First-principles data

second transition state in the aqueous cleavage of the Hf-O bond of Hf(OH)F₂-OHf(OH)₃ (a cluster model of HfO₂) by H₂O₂ (keeping its O-O bond), 3 further explicit waters, etchant at 1 mol/L, a path on which the metal first binds the new group; at this point: H transfer by B3LYP-D4/C-PCM → length of the Hf–O bond to the leaving group 2.201 Å, imaginary frequency (absolute value) 513 cm^-1
the intermediate in the aqueous cleavage of the Hf-O bond of Hf(OH)F2-OHf(OH)3 (a cluster model of HfO2) by HF, 3 further explicit waters, etchant at 1 mol/L, a path on which the metal first binds the new group; at this point: with the bond whole and a new group other than water on the metal by B3LYP-D4/C-PCM → length of the Hf–O bond to the leaving group 2.165 Å